formula & symmetry & case & theory & result \\
\hline
Be1 Cs2 I5 Rb1 & I4/mcm & - & r2SCAN+rVV10 & enthalpy of formation -1.42 eV atom⁻¹ \\
Li10 S17 Zr6 & C2/m & - & r2SCAN & volume per atom 18.4 Å³/atom \\
Cl1 F13 P2 Sr2 & C2 & - & r2SCAN & ΔE vs. competing phases 29 meV/atom \\
RhPdSi & F-43m & wavelength: 633, thickness: 10 & PBEsol & lowest plasma energy ħω_p over all polarisations 6.34 eV; reflectivity at 633 nm 58 %; LSPR quality factor −ε′/ε″ (λ = 633 nm) 0.22; lightness in CIE L*a*b* colour space 81; a* -4; CIE b* 13 \\